Simulation summary

transition-state theory on r²SCAN+rVV10 run on amorphous-phase SiO2, θ(F) = 4.1 nm⁻², etch step (*O)SiF3 + CF3(g) → *OCF3 + SiF3(g) (CF3• breaking the last Si-O back bond, from the O side; once the site has reacted with 1 HF), at a site where one Si atom starts bonded to F at 1.56, F at 1.56, F at 1.57, O at 1.60 Å, 1.45 nm² cell (remark: this method missed its lab check on barriers; one patch of a glass that a learned potential made; one site of one small amorphous model; semilocal DFT tends to lower or remove radicals' barriers; the surface is metastable, as it has a lower form) finished: log10 of the rate per empty site in s⁻¹ for gas-phase reactant at 1 Torr crossing the barrier at 25 °C = -34.8, log10 of the rate per empty site in s⁻¹ for gas-phase reactant at 1 Torr crossing the barrier at 250 °C = -19.2, log10 of the rate per empty site in s⁻¹ for gas-phase reactant at 1 Torr crossing the barrier at 600 °C = -10.7, log10 of the first-order rate constant in s⁻¹ for reaction of the adsorbed reactant at 25 °C = -27.5, log10 of the first-order rate constant in s⁻¹ for reaction of the adsorbed reactant at 250 °C = -10.6
transition-state theory on rev-vdW-DF2//r²SCAN+rVV10 run on zb-ZnS(110), bare, etch step CH3Cl(g) → CH3 (on 1 S) + Cl (on 1 Zn) (CH3Cl breaking its C-Cl bond), 1.22 nm² cell (remark: not checked against measurements) finished: log10 of the rate per empty site in s⁻¹ for gas-phase reactant at 1 Torr crossing the barrier at 25 °C = -6.6, log10 of the rate per empty site in s⁻¹ for gas-phase reactant at 1 Torr crossing the barrier at 250 °C = -3.0, log10 of the rate per empty site in s⁻¹ for gas-phase reactant at 1 Torr crossing the barrier at 600 °C = -0.9, log10 of the first-order rate constant in s⁻¹ for reaction of the adsorbed reactant at 25 °C = -3.7, log10 of the first-order rate constant in s⁻¹ for reaction of the adsorbed reactant at 250 °C = 3.0, log10 of the first-order rate constant in s⁻¹ for reaction of the adsorbed reactant at 600 °C = 6.6